Compound & Space group & Method & Result \\
\hline
monoclinic CuP₂O₆ (copper(II) metaphosphate) & C2/c & r2SCAN+U & enthalpy of formation -2.07 eV per atom \\
hexagonal LaTeF & P6̄m2 & r2SCAN+SOC & Eg (r2SCAN+SOC) 0.80 eV \\
tetragonal Fe₃Co intermetallic & P4/nmm & DFT-r2SCAN & incompressibility 192 GPa \\
La2Pt4SnGe3 & P-4m2 & DFT-r2SCAN & shortest Pt–Ge distance 2.47 Å; shortest Pt–Sn distance 2.63 Å; shortest La–Pt distance 3.34 Å \\